Calculated properties

- hydroxylated bixbyite In2O3(111) substrate with 3.4 × 10¹⁴ bridging OH groups/cm², surface In atom (bonded to 5 O; 1.3 Å below the adsorbate-free surface's top heavy atom) beside reacted SiMe3Cl (split into C3H9Si (on O) and Cl (on In)), coverage 0.56 per nm²: HSE06 ΔSCF on r2SCAN+rVV10 geometries (remark: its lab check passed, but had no case like this; its calibration, in a metal, may not carry over; other products may be lower) core-level In 3d5/2 binding energy (from the vacuum level of the adsorbate-free surface, calibrated to one measured line) 448.53 eV